Calculated properties

We ran RPBE-D3//r²SCAN+rVV10 on SiH2Cl2 on clean β-Si3N4(10-10) (coverage 0.76 per nm², reacted: split into SiH2Cl (on N) and Cl (on Si), 1 Si-Cl bond opened) (remark: not checked against measurements; other products may be lower) and found that its energy of reactive adsorption from the gas phase, negative for exothermic adsorption is -3.81 eV.
When WCl5 on the clean rutile SnO2(110) surface (coverage 0.78 per nm², reacted: split into WCl4 (on O and Sn) and Cl (on Sn), 1 W-Cl bond opened) is calculated with rev-vdW-DF2//r²SCAN+rVV10 (remark: not checked against measurements; electrons probably enter the slab's conduction band, so it's sensitive to the cell and method; depends on the slab's thickness; other products may be lower), the energy of reactive adsorption from the gas phase, negative for exothermic adsorption is -3.23 eV.
When XeF2 adsorbed on the clean In0.5Ga0.5As(110) surface (coverage 0.69 per nm², reacted: split into Xe (unbound), F (on Ga) and F (on As), 2 Xe-F bonds opened) is calculated with r²SCAN+rVV10 (remark: this method missed its lab check; the alloy is an ordered stand-in; other products may be lower), the energy of reactive adsorption from the gas phase, negative for exothermic adsorption is -5.05 eV.
When NF3 adsorbed on a free monolayer of MoS2, with one top S in 16 missing (coverage 0.72 per nm², reacted: split into NF2 (unbound) and F (on Mo), 1 F-N bond opened) is calculated with ωB97M-V//r²SCAN+rVV10 (remark: not checked against measurements; other products may be lower), the energy of reactive adsorption from the gas phase, negative for exothermic adsorption is -2.33 eV.
When ClF3 adsorbed on fluorinated bixbyite Y2O3(111), with 3.1 bridging F per nm² (coverage 0.52 per nm², reacted: split into F2Cl (on Y) and F (on Y), 1 Cl-F bond opened) is calculated with ωB97M-V//r²SCAN+rVV10 (remark: not checked against measurements; other products may be lower), the energy of reactive adsorption from the gas phase, negative for exothermic adsorption is -4.56 eV.
When the BCl3/monoclinic ZrO2(001) adsorption system, bare surface (coverage 0.93 per nm², reacted: split into BCl2 (on O and Zr) and Cl (on Zr), 1 B-Cl bond opened) is calculated with r²SCAN+rVV10 (remark: not checked against measurements; the surface is metastable, as it has a lower form; other products may be lower), the energy of reactive adsorption from the gas phase, negative for exothermic adsorption is -4.60 eV.
When Si2H6 adsorbed on hydroxylated wurtzite ZnO(0001), with 5.6 bridging OH per nm² (coverage 0.92 per nm², reacted: split into 2 × SiH3 (on O), 1 Si-Si bond opened) is calculated with r²SCAN+rVV10 (remark: not checked against measurements; electrons probably enter the slab's conduction band, so it's sensitive to the cell and method; the slab has an unscreened polarization field; other products may be lower), the energy of reactive adsorption from the gas phase, negative for exothermic adsorption is -1.74 eV.
We ran rev-vdW-DF2//r²SCAN+rVV10 on Ta(NtBu)(NEt2)3 adsorbed on bare rutile TiO2(110) (coverage 0.65 per nm², reacted: split into TaC12H29N3 (on O) and C4H10N (on Ti), 1 Ta-N bond opened) (remark: not checked against measurements; depends on the slab's thickness; other products may be lower) and found that its energy of reactive adsorption from the gas phase, negative for exothermic adsorption is -2.34 eV.
When MoF6 adsorbed on the clean AlN(10-10) surface (coverage 1.08 per nm², reacted: split into MoF4 (on Al and N) and 2 × F (on Al), 2 Mo-F bonds opened) is calculated with RPBE-D3//r²SCAN+rVV10 (remark: not checked against measurements; other products may be lower), the energy of reactive adsorption from the gas phase, negative for exothermic adsorption is -6.76 eV.
When hexafluorobutadiene adsorbed on Si0.5Ge0.5(100), with OH on each dimer's Si and H on its Ge, on alternate sides of the row (coverage 0.82 per nm², reacted: 1 of its C on 1 Ge, 1 of its C on 1 Si, inserted into a surface bond, and in the surface 1 Ge-Si bond opened) is calculated with HSE06-D3//r²SCAN+rVV10 (remark: not checked against measurements; one random arrangement of the alloy; other products may be lower), the energy of reactive adsorption from the gas phase, negative for exothermic adsorption is -1.16 eV.
We ran r²SCAN+rVV10 on SiH2Cl2(ads) on clean Re(0001) (coverage 0.95 per nm², reacted: split into SiH2Cl (on Re) and Cl (on Re), 1 Si-Cl bond opened) (remark: this method missed its lab check; other products may be lower) and found that its energy of reactive adsorption from the gas phase, negative for exothermic adsorption is -3.23 eV.
We ran rev-vdW-DF2//r²SCAN+rVV10 on O2 adsorbed on zinc-blende ZnS(110) bearing a 1:1 H2S:top-Zn layer in which one third of the H2S is dissociated into SH and H (coverage 0.82 per nm², reacted: split into OH2 (with H2 from the surface, on Zn) and O (on S), 1 O-O bond opened) (remark: not checked against measurements; other products may be lower) and found that its energy of reactive adsorption from the gas phase, negative for exothermic adsorption is -2.92 eV.
We ran ωB97M-V//r²SCAN+rVV10 on EtSH adsorbed on hydroxylated tetragonal SrTiO3(001), SrO-ended, with 3.3 OH that bridge two Sr and 3.3 lattice OH per nm² (coverage 0.83 per nm², reacted: split into C2H5S (on Sr) and H (on O), 1 S-H bond opened) (remark: not checked against measurements; the real surface's reconstruction is left out; the surface is metastable, as it has a lower form; other products may be lower) and found that its energy of reactive adsorption from the gas phase, negative for exothermic adsorption is -1.23 eV.
When MoOCl4 adsorbed on bare Ge(100), with buckled dimers (p(2×2)) (coverage 0.78 per nm², reacted: split into MoOCl3 (on Ge) and Cl (on Ge), 1 Mo-Cl bond opened) is calculated with rev-vdW-DF2//r²SCAN+rVV10 (remark: the same calculation in r2SCAN+rVV10 missed its lab check; other products may be lower), the energy of reactive adsorption from the gas phase, negative for exothermic adsorption is -2.59 eV.
When NF3 adsorbed on the clean Cu2O(111) surface (coverage 0.81 per nm², reacted: split into NO (with O from the surface, unbound) and 3 × F (on Cu), 3 F-N bonds opened) is calculated with ωB97M-V//r²SCAN+rVV10 (remark: not checked against measurements; other products may be lower), the energy of reactive adsorption from the gas phase, negative for exothermic adsorption is -1.70 eV.
When Zr(NMe2)4 adsorbed on hydroxylated bixbyite In2O3(111), with 3.4 bridging OH per nm² (coverage 0.56 per nm², reacted: ZrC8H25N4 (with H from the surface, on In and O)) is calculated with rev-vdW-DF2//r²SCAN+rVV10 (remark: not checked against measurements; other products may be lower), the energy of reactive adsorption from the gas phase, negative for exothermic adsorption is -2.31 eV.
When MoCl5 adsorbed on the hydroxylated (010) surface of β-Ga2O3 bearing 5.8 terminal OH/nm² and 5.8 bridging OH/nm² (coverage 0.73 per nm², reacted: MoOCl5 (with O from the surface, on Ga)) is calculated with ωB97M-V//r²SCAN+rVV10 (remark: not checked against measurements; other products may be lower), the energy of reactive adsorption from the gas phase, negative for exothermic adsorption is -2.87 eV.
When a TDMAZ adsorbate on the otherwise clean Ti(0001) surface (coverage 0.84 per nm², reacted: split into ZrC8H23N4 (on Ti) and H (on Ti), 2 C-H bonds opened and 1 Zr-H bond formed) is calculated with r²SCAN+rVV10 (remark: this method missed its lab check; the slab's magnetism is unchecked; the slab's magnetism is probably much exaggerated; other products may be lower), the energy of reactive adsorption from the gas phase, negative for exothermic adsorption is -5.45 eV.
When GaMe3 adsorbed on bare diamond(100), with symmetric dimers (2×1) (coverage 0.99 per nm², reacted: split into GaCH3 (on C) and 2 × CH3 (on C), 2 Ga-C bonds opened) is calculated with r²SCAN+rVV10 (remark: this method missed its lab check; other products may be lower), the energy of reactive adsorption from the gas phase, negative for exothermic adsorption is -5.34 eV.
When SiH3(NMe2) adsorbed on bare 4H-SiC(11-20) (coverage 0.93 per nm², reacted: split into SiC2H8N (on C and Si) and H (on Si), 1 Si-H bond opened) is calculated with ωB97M-V//r²SCAN+rVV10 (remark: the same calculation in r2SCAN+rVV10 missed its lab check; other products may be lower), the energy of reactive adsorption from the gas phase, negative for exothermic adsorption is -4.61 eV.
We ran r²SCAN+rVV10 on InMe3 adsorbed on bare Au(111) (coverage 0.86 per nm², reacted: split into InC2H6 (on Au) and CH3 (on Au), 1 In-C bond opened) (remark: this method missed its lab check; the real surface's reconstruction is left out; other products may be lower) and found that its energy of reactive adsorption from the gas phase, negative for exothermic adsorption is -1.59 eV.
We ran ωB97M-V//r²SCAN+rVV10 on HCOOH on the 2×1 reconstructed Si(100) surface terminated by one F per dimer atom (coverage 0.85 per nm², reacted: 1 of its O on 1 Si, its C on 1 Si, inserted into a surface bond, and in the surface 1 Si-Si bond opened) (remark: not checked against measurements; other products may be lower) and found that its energy of reactive adsorption from the gas phase, negative for exothermic adsorption is -1.58 eV.
We ran vdW-DF2 on W(NtBu)2(NMe2)2 adsorbed on bare TiN(111), ending in Ti (coverage 0.68 per nm², reacted: split into WC10H24N3 (on Ti), C2H5N (on Ti) and H (on Ti), 1 W-N and 1 C-H bonds opened) (remark: the same calculation in r2SCAN+rVV10 missed its lab check; other products may be lower) and found that its energy of reactive adsorption from the gas phase, negative for exothermic adsorption is -5.56 eV.
We ran RPBE-D3//r²SCAN+rVV10 on B2H6 on bare h-La2O3(0001) (coverage 0.83 per nm², reacted: 1 of its B on 1 O, 3 of its H on 1 La, 1 of its B on 1 La, rearranged, and in the adsorbate 1 B-H bond opened) (remark: not checked against measurements; other products may be lower) and found that its energy of reactive adsorption from the gas phase, negative for exothermic adsorption is -1.38 eV.